{"formula": "a 5-layer stack of BN in Ab Bc Ca Ab Bc stacking", "case": "sites lettered from the bottom, anions in capitals", "xc": "rev-vdW-DF2", "remark": "not checked against measurements", "out-of-plane distance between the interfacial atomic planes of layers 1 and 2 from the bottom [Å]": 3.272, "out-of-plane distance between the interfacial atomic planes of layers 2 and 3 from the bottom [Å]": 3.261, "out-of-plane distance between the interfacial atomic planes of layers 3 and 4 from the bottom [Å]": 3.261, "out-of-plane distance between the interfacial atomic planes of layers 4 and 5 from the bottom [Å]": 3.272}